DFT results

r2SCAN gives K3AlF6 (tripotassium hexafluoroaluminate) (Fm-3m, no. 225) an ε_∞ of 1.91, a frequency of the lowest Γ-point optical mode of -83 1/cm and a highest zone-centre vibrational frequency including the LO shift of 668 1/cm.